Q: What does r2SCAN with HSE06's shift give for a-Ta0.5Ti0.37Pb0.13O2.12 (remark: a learned potential made the glass)?
A: The calculated E_Tauc is 4.11 eV and the refractive index at 633 nm is 2.245.

Task: estimate the r2SCAN+rVV10 result for a-SiAlOxNy (Si:Al = 95:5, O:N = 70:30) (remark: a learned potential made the glass).
Answer: mass density ρm 2.523 g/cc, Young's modulus E 112 GPa, average cation coordination number 4.00, bond length averaged over all bonds 1.673 Å and formation energy E_f -2.29 eV per atom

Task: estimate the r2SCAN meta-GGA result for a-La0.5Ti0.31Hf0.19O1.75 (remark: a learned potential made the glass).
Answer: low-frequency dielectric constant 24.4

Q: What does r2SCAN meta-GGA give for a-Ge11Sb11Se66Te12 (remark: a learned potential made the glass)?
A: The low-frequency dielectric constant is 16.4.

Task: estimate the r2SCAN with HSE06's shift result for a-P8Sb50Si10Te32 (remark: a learned potential made the glass).
Answer: refractive index at 1550 nm 5.050

Q: What does r2SCAN with HSE06's shift give for a-As26Sb24Te50 (remark: a learned potential made the glass)?
A: The refractive index at 1550 nm is 4.894.

Q: What does r2SCAN+rVV10 give for amorphous silicon-boron-nitrogen-hydrogen (10 at.% Si, 20 at.% B, 30 at.% N and 40 at.% H, mass density 2.261 g cm⁻³) (remark: a learned potential made the glass)?
A: The Young's modulus E is 146 GPa, the bond length averaged over all bonds is 1.600 Å, the formation energy E_f is -0.552 eV per atom and the scalar pressure is 9.2 GPa.

Task: estimate the r2SCAN meta-GGA result for amorphous Si95Ti5 oxide (remark: a learned potential made the glass).
Answer: energy of formation -2.934 eV per atom

Task: estimate the r2SCAN with HSE06's shift result for amorphous Si69B31 oxynitride with 58% N (remark: a learned potential made the glass).
Answer: calculated E_Tauc 4.66 eV and refractive index at 633 nm 1.779

Task: estimate the r2SCAN+rVV10 result for a-S5Sb32Se63 (remark: a learned potential made the glass).
Answer: mass density ρm 5.056 g/cc, Young's modulus E 20.7 GPa, bond length averaged over all bonds 2.604 Å and formation energy E_f -0.123 eV per atom

Q: What does r2SCAN meta-GGA give for amorphous Si69Al24Ca7 oxide (remark: a learned potential made the glass)?
A: The low-frequency dielectric constant is 5.20.

Q: What does r2SCAN with HSE06's shift give for amorphous Zn51Si23W20Ga6 oxide (remark: a learned potential made the glass)?
A: The calculated E_Tauc is 4.32 eV and the refractive index at 633 nm is 1.780.

Q: What does r2SCAN meta-GGA give for amorphous Cu73La27 (remark: a learned potential made the glass)?
A: The mass density ρm is 7.477 g/cc, the average coordination number is 11.2, the bond length averaged over all bonds is 2.905 Å and the formation energy E_f is -0.0941 eV per atom.

Q: What does r2SCAN with HSE06's shift give for amorphous Al63Si32Ti5 oxide (remark: a learned potential made the glass)?
A: The calculated E_Tauc is 4.16 eV and the refractive index at 633 nm is 1.631.

Task: estimate the r2SCAN with HSE06's shift result for a-B0.54N0.36Si0.1 (mass density 2.648 g cm⁻³) (remark: a learned potential made the glass; this method failed a lab check: refractive index).
Answer: refractive index at 633 nm 2.751

Task: estimate the r2SCAN meta-GGA result for a-Si0.5B0.35Al0.15O1.75 (remark: a learned potential made the glass).
Answer: low-frequency dielectric constant 3.96

Task: estimate the r2SCAN meta-GGA result for a-Ti0.85Si0.1Te0.05O2 (remark: a learned potential made the glass).
Answer: low-frequency dielectric constant 24.4

Task: estimate the r2SCAN+rVV10 result for amorphous ZrPbOx (Zr:Pb = 72:28) (remark: a learned potential made the glass).
Answer: mass density ρm 6.280 g/cc, Young's modulus E 86.6 GPa, average cation coordination number 5.86, bond length averaged over all bonds 2.196 Å and formation energy E_f -3.13 eV per atom

Q: What does r2SCAN+rVV10 give for amorphous B52N48 at 2.474 g/cm³ (remark: a learned potential made the glass)?
A: The Young's modulus E is 241 GPa, the average coordination number is 3.13, the bond length averaged over all bonds is 1.472 Å, the formation energy E_f is -0.884 eV per atom and the scalar pressure is 4.5 GPa.

Task: estimate the r2SCAN+rVV10 result for a-B–C–H (60 at.% B, 35 at.% C and 5 at.% H, mass density 2.197 g cm⁻³) (remark: a learned potential made the glass).
Answer: Young's modulus E 269 GPa, average coordination number 4.37, bond length averaged over all bonds 1.679 Å, formation energy E_f 0.309 eV per atom and scalar pressure -5.1 GPa

Task: estimate the r2SCAN with HSE06's shift result for amorphous Ta50Ti30Te20 oxide (remark: a learned potential made the glass).
Answer: calculated E_Tauc 4.26 eV and refractive index at 633 nm 2.155

Task: estimate the r2SCAN meta-GGA result for amorphous Ca44Co36Zr20 (remark: a learned potential made the glass).
Answer: mass density ρm 3.603 g/cc, average coordination number 11.8, bond length averaged over all bonds 3.244 Å and formation energy E_f 0.109 eV per atom

Task: estimate the a learned potential result for a-Al0.74Mg0.26O1.37.
Answer: ρ_mass 2.900 g/cc, atom density 85.88 atoms/nm³ and average cation coordination number 4.46

Q: What does r2SCAN+rVV10 give for a-Ga0.51Si0.3W0.19O1.935 (remark: a learned potential made the glass)?
A: The mass density ρm is 4.305 g/cc, the Young's modulus E is 58.0 GPa, the average cation coordination number is 4.38, the bond length averaged over all bonds is 1.801 Å and the formation energy E_f is -2.30 eV per atom.

Task: estimate the r2SCAN meta-GGA result for a-HfSiOxNy (Hf:Si = 85:15, O:N = 50:50) (remark: a learned potential made the glass).
Answer: low-frequency dielectric constant 21.8

Q: What does r2SCAN with HSE06's shift give for a-SiMgOxNy (Si:Mg = 65:35, O:N = 70:30) (remark: a learned potential made the glass)?
A: The calculated E_Tauc is 5.44 eV and the refractive index at 633 nm is 1.720.

Q: What does r2SCAN with HSE06's shift give for a-Sb45Se5Si24Te26 (remark: a learned potential made the glass; this method failed a lab check: Tauc gap, between like materials)?
A: The calculated E_Tauc is 0.505 eV.

Task: estimate the r2SCAN meta-GGA result for a-In0.62Ga0.38O1.5 (remark: a learned potential made the glass).
Answer: low-frequency dielectric constant 15.1

Task: estimate the r2SCAN meta-GGA result for Co16Fe57Ni11P16 amorphous alloy (remark: a learned potential made the glass).
Answer: mass density ρm 7.526 g/cc, average coordination number 12.3, bond length averaged over all bonds 2.549 Å and formation energy E_f -0.0900 eV per atom

Task: estimate the r2SCAN with HSE06's shift result for a-Ge26Se45Si29 (remark: a learned potential made the glass).
Answer: refractive index at 1550 nm 3.007

Q: What does r2SCAN+rVV10 give for a-ZrO2 (remark: a learned potential made the glass)?
A: The mass density ρm is 5.580 g/cc, the Young's modulus E is 142 GPa, the average cation coordination number is 6.58, the bond length averaged over all bonds is 2.134 Å and the formation energy E_f is -3.67 eV per atom.

Q: What does r2SCAN with HSE06's shift give for a-SiAlYOxNy (Si:Al:Y = 57:30:13, O:N = 50:50) (remark: a learned potential made the glass)?
A: The calculated E_Tauc is 4.58 eV and the refractive index at 633 nm is 1.895.